compound  space group  system  functional  remark  migration energy [eV]  migration volume (positive if pressure raises the barrier) [Å³]  dE_m/dε for in-plane biaxial strain, (001) plane (ε > 0 in tension) [meV/%]  strain derivative of the migration barrier for uniaxial stress along [100] (tensile strain positive) [meV/%]
disilicon dinitride oxide  Cmc2_1, no. 36  interstitial magnesium diffusion, path: the lowest for long-range travel along one line, charge +2  r²SCAN  not checked against measurements  0.62  10.4  -129  28